At the LAK ΔSCF on r2SCAN geometries level, an O atom (neighbours Ga at 1.82 Å (which has 4 O), Ga at 1.91 Å (5 O), Ga at 1.93 Å (5 O); 2.64 Å from the defect) at an O vacancy (charge +2; the missing O was bonded to 3 Ga; nearest metals Ga at 2.6 Å, Ga at 2.8 Å, Ga at 2.8 Å, Ga at 3.0 Å and Ga at 3.2 Å) in amorphous Ga2O3 (remark: not checked against measurements; a learned potential made the glass; without the cell's charged background, about 0.2 eV higher per unit of positive charge) shows a core-level O 1s binding-energy shift (relative to its element's mean in the defect-free film) of 0.31 eV. According to PBEsol ΔSCF on r2SCAN+rVV10 geometries, an O atom (in Cl2HMoO; bonded to Mo) of reacted MoO2Cl2 (split into Cl2HMoO (with H from the slab, on Si) and O (on Si)) on Si(100)-(2×1):H with H–Si–Si–H dimers (adsorbate coverage of 0.85 per nm²) (remark: not checked against measurements; other products may be lower; less sure, as electrons probably drifted into a level that the hole pulls down) has a core-level O 1s binding-energy shift (relative to O bonded to Mo in gaseous MoO2Cl2) of -2.53 eV. At the r2SCAN ΔSCF on HSE06 geometries level, an added O atom (bonded to 1 C at 1.43 Å and 1 Si at 1.73 Å with an angle of 123°; 0.6 Å into the amorphous SiO2 from the interface at the C face (000-1) of 4H-SiC) at interstitial O (charge -2; 0.6 Å into the amorphous SiO2 from the interface at the C face (000-1) of 4H-SiC) in a stack of nitrided SiO2 on the polar faces of 4H-SiC (remark: atoms' shifts narrowly missed their lab check; one small model of the interface; a lower structure may be missing) shows a core-level O 1s binding-energy shift (relative to the mean line inside the amorphous SiO2 without the defect) of -2.55 eV. According to r2SCAN ΔSCF, interstitial zirconium (Zr_i) in baddeleyite (ZrO2) (charge +2, atom: O with 4 Zr at 2.12 to 2.23 Å, 2.1 Å from the defect) (remark: such values missed their lab check) has a core-level O 1s binding-energy shift (relative to the same site in the perfect crystal) of 0.75 eV, a core-level O 1s binding-energy shift (relative to the mean over O's sites in the perfect crystal) of 0.53 eV, an initial-state part of the O 1s shift (relative to the same site in the perfect crystal) of 0.87 eV and a final-state (screening) part of the O 1s shift (relative to the same site in the perfect crystal) of -0.12 eV. At the HSE06 ΔSCF on r2SCAN geometries level, Al on Zn's site next to a vacancy of Zn in wurtzite ZnO (P63mc) (charge -1, atom: O with 3 Zn at 1.88 to 1.89 Å, 2.2 Å from the defect) (remark: such values missed their lab check) shows a core-level O 1s binding-energy shift (relative to the perfect crystal) of -1.58 eV. According to LAK ΔSCF on r2SCAN geometries, an O atom (neighbours Ga at 1.91 Å (which has 4 O), In at 2.11 Å (5 O), In at 2.17 Å (6 O), Ga at 2.19 Å (5 O)) in amorphous In-Ga-O with In:Ga = 2:1 (defect-free, melt-quenched sample 1) (remark: not checked against measurements; a learned potential made the glass) has a core-level O 1s binding-energy shift (relative to its element's mean in the defect-free film) of 0.17 eV. At the r2SCAN ΔSCF on r2SCAN+rVV10 geometries level, an O atom (bonded to H and C, and to W of the surface) of intact adsorbed acetic acid on bare W(110) (coverage 0.88 per nm²) (remark: not checked against measurements; at best metastable, as a reacted form is lower) shows a core-level O 1s binding-energy shift (relative to O bonded to H and C in gaseous AcOH, after adding the adsorbate-free surface's work function) of -1.88 eV, an initial-state part of the O 1s shift (relative to O bonded to H and C in gaseous AcOH, after adding the adsorbate-free surface's work function) of 1.45 eV and a final-state (screening) part of the O 1s shift (relative to O bonded to H and C in gaseous AcOH, after adding the adsorbate-free surface's work function) of -3.33 eV. At the HSE06 ΔSCF on r2SCAN+rVV10 geometries level, an O atom (in HOZn; bonded to H and Zn, and to Zn of the surface) of the adsorbed product of the step O-ZnEt* + H2O → O-Zn(OH)* + C2H6 (earlier: ZnEt2 binds at O-H and loses Et as C2H6) on amorphous InGaZnO4 with 6.9 OH per nm² (coverage 0.86 per nm²) (remark: not checked against measurements; one small patch, and a learned potential made the glass; the surface is metastable, as it has a lower form; the product may have lower forms) shows a core-level O 1s binding-energy shift (relative to O bonded to 2 H in gaseous H2O) of -3.20 eV.